First-principles data

compound & case & method & remark & ground-state Bader charge of O [e] & Bader charge on core-ionised O, counting the hole's positive charge [e] & core-hole-induced increase in the adsorbate's Bader electron count (overestimates CT) \\
\hline
amorphous SiO2 with 4.1 OH per nm² & O atom (in a molecule with no bond to the surface; bonded to C; accepting 2 H bonds from O) of intact adsorbed acetylacetone (enol), coverage 0.69 per nm² & r2SCAN on r2SCAN+rVV10 geometries & one small patch, and a learned potential made the glass; the surface is metastable, as it has a lower form & -1.21 & -0.72 & 0.08 \\